| Crystal | Space group | Theory | Remark | Bulk modulus K [GPa] |
|---|---|---|---|---|
| Mn2Fe5Co | I4mm | DFT-PBEsol | - | 240 |
| thallium copper sulfide TlCuS | #129 | DFT (LDA) | - | 41 |
| lanthanum aluminum chromium oxide La$_6$AlCrO$_2$ | #225 | DFT-PBEsol | doubtful: two programs disagree under PBEsol | 69 |
| MgLaPd$_4$In$_2$ intermetallic | #166 | PET-OMAD-S (machine-learned potential) | - | 92 |